Simulation summary

Calculations on Bi3O4I (space group P4/mmm) with MACE-MPA-0 (machine-learned potential) yield a formation energy from the elements of -1.33 eV per atom.

With PET-OMat-S (machine-learned potential), we obtain for TiMnPt2 (space group P4/mmm, tetragonal) a formation energy from the elements of -0.74 eV per atom.

Calculations on In2Tl2Al3As7 (space group R3m) with DFT-PBEsol yield a formation energy from the elements of -0.16 eV per atom.

Calculations on Mg3Y4Co2 (space group P2/m, monoclinic) with SevenNet-0 (machine-learned potential) yield a formation energy from the elements of -0.18 eV per atom.

With MACE-MPA-0 (machine-learned potential), we obtain for CeNiAlSi3 (space group Cmcm, orthorhombic) a formation energy from the elements of -0.50 eV per atom.

With PET-OMat-S (machine-learned potential), we obtain for SrPdTe (space group I41md, tetragonal) a formation energy from the elements of -1.13 eV per atom.

Calculations on V5Cr3 (space group P4/mmm, tetragonal) with DFT (LDA) (remark: doubtful: it includes the strain energy of another functional's geometry) yield a formation energy from the elements of -0.05 eV per atom.

Calculations on Y2Ni2O7 (space group Fd-3m, cubic) with BEEF-vdW yield a formation energy from the elements of -2.07 eV per atom.

Calculations on Ag2SnSTe2 (space group P3m1, trigonal) with DFT-HSE06 yield a formation energy from the elements of -0.10 eV per atom.

With rev-vdW-DF2, we obtain for SnSeTe (space group P1) a formation energy from the elements of -0.20 eV per atom.

With PET-MAD-S 1.6 (machine-learned potential), we obtain for HgCd4S3Se2 (space group Imm2) a formation energy from the elements of -0.68 eV per atom.

With vdW-DF-cx, we obtain for NiAs-type CrTe (space group P63/mmc) a formation energy from the elements of 0.08 eV per atom.

With DFT-PBEsol, we obtain for LaAgAuGa2 (space group P4/nmm, tetragonal) a formation energy from the elements of -0.55 eV per atom.

With DFT-PBEsol, we obtain for Ba2SrV2O8 (space group R-3m, rhombohedral) a formation energy from the elements of -2.96 eV per atom.

With MS2, we obtain for Ge3SnS2Se2 (space group Pmm2, orthorhombic) (remark: doubtful: it includes the strain energy of another functional's geometry) a formation energy from the elements of -0.20 eV per atom.

With r2SCAN+D3(BJ), we obtain for C7H5P (space group Pc) a formation energy from the elements of 0.21 eV per atom.

With DFT-PBEsol, we obtain for Li2SiSe2S (space group Cmc21, orthorhombic) a formation energy from the elements of -0.92 eV per atom.

Calculations on C8H14O6Te2 (space group P-1, triclinic) with r2SCAN+D3(BJ)-ATM yield a formation energy from the elements of -0.45 eV per atom.

With PET-OMat-S (machine-learned potential), we obtain for ScMo2AlIn3 (space group Cm, monoclinic) a formation energy from the elements of 0.00 eV per atom.

Calculations on Cs2MgGe (space group Cmcm) with DFT (LDA) yield a formation energy from the elements of -0.23 eV per atom.

With DFT-HSE06, we obtain for Sc4Sb2GeP (space group P-3m1, trigonal) a formation energy from the elements of -1.14 eV per atom.

With DFT-HSE06, we obtain for Pt7Ge3Si (space group P-6m2, hexagonal) a formation energy from the elements of -0.44 eV per atom.

With DFT-PBEsol, we obtain for TaNbPt8 (space group Cmmm, orthorhombic) a formation energy from the elements of -0.36 eV per atom.

With mBEEF, we obtain for MgAu2SiSe4 (space group I-42m, tetragonal) a formation energy from the elements of -0.41 eV per atom.